Simulation summary

At the PBEsol on HSE06 geometries level, Fe on Ga's site next to P on N's site in wurtzite GaN (P63mc) (charge 0, spin 5/2, about C3v symmetry, nucleus: Ga with 4 N at 1.94 to 1.96 Å, 3.22 Å from the atom with the most spin, mean of 6 alike) shows a ⁶⁹Ga quadrupolar coupling constant CQ of 4.55 MHz and a spin density integrated over the atom's Voronoi cell of 0.013 electrons.